Computed values

Q: What does DFT-r2SCAN give for neutral antisite zinc on the cadmium sublattice (Zn_Cd) in Cd₂Zn₃SSe₄ (space group C2) (40-site supercell, all Δμ = 0 relative to the elemental phases)?
A: The energy of formation is -0.14 eV.

Q: What does r²SCAN-L give for a neutral tellurium-site vacancy (V_Te) (site 2 of 8) in W₂TiMoTe₈ (space group P3m1) (36-site supercell, all Δμ = 0 relative to the elemental phases) (remark: doubtful: it includes the strain energy of another functional's geometry)?
A: The energy of formation is 2.13 eV.

Task: estimate the DFT-r2SCAN result for a neutral tungsten-site vacancy (V_W) in NbWMo₆ (space group P4/mmm) (32-site supercell, all Δμ = 0 relative to the elemental phases).
Answer: energy of formation 3.73 eV

Task: estimate the DFT-HSE06 result for a neutral O vacancy in MnC6N6H8O2 (space group C2/m) (46-atom cell, from the pure elements) (remark: doubtful: it includes the strain energy of another functional's geometry).
Answer: energy of formation 1.97 eV

Q: What does r²SCAN+rVV10 give for neutral oxygen at an interstitial site (Oᵢ) in MnFe₃B₄ (space group Pmm2) (32-site supercell, all Δμ = 0 relative to the elemental phases) (remark: doubtful: it includes the strain energy of another functional's geometry)?
A: The energy of formation is 3.55 eV.

Q: What does r²SCAN-L give for a neutral Nb vacancy (14-fold site) in Nb6CP2 (space group C2/m) (27-atom cell, from the pure elements) (remark: doubtful: it includes the strain energy of another functional's geometry)?
A: The energy of formation is 3.08 eV.

Q: What does DFT (LDA) give for neutral nitrogen at an interstitial site (Nᵢ) in LaRuPd₂Al₄ (space group R3̄m) (32-site supercell, all Δμ = 0 relative to the elemental phases) (remark: doubtful: it includes the strain energy of another functional's geometry)?
A: The energy of formation is -2.18 eV.

Task: estimate the DFT-HSE06 result for a neutral Co vacancy (next to 8 Co and 4 Cu) in Co5NiCu2 (space group Pmm2) (32-atom cell, from the pure elements) (remark: doubtful: it includes the strain energy of another functional's geometry).
Answer: energy of formation 0.84 eV

Task: estimate the DFT-HSE06 result for a neutral calcium-site vacancy (V_Ca) in CaAuAs (space group P31m) (27-site supercell, all Δμ = 0 relative to the elemental phases) (remark: doubtful: it includes the strain energy of another functional's geometry).
Answer: energy of formation 3.76 eV

Task: estimate the PET-OMat-S (machine-learned potential) result for neutral antisite tungsten on the aluminum sublattice (W_Al) in Nb₂WAlC₂ (space group P6₃mc) (48-site supercell, all Δμ = 0 relative to the elemental phases).
Answer: energy of formation 1.66 eV

Q: What does DFT-HSE06 give for a neutral Mo vacancy (next to 5 S and 1 Te) in a sheet of Mo3S5Te (27-atom cell, from the pure elements) (remark: doubtful: it includes the strain energy of another functional's geometry)?
A: The energy of formation is 7.21 eV.

Task: estimate the DFT-r2SCAN result for neutral antisite gallium on the tellurium sublattice (Ga_Te) (site 4 of 4) in InGa₄Te₇ (space group Pmn2₁) (24-site supercell, all Δμ = 0 relative to the elemental phases).
Answer: energy of formation 1.04 eV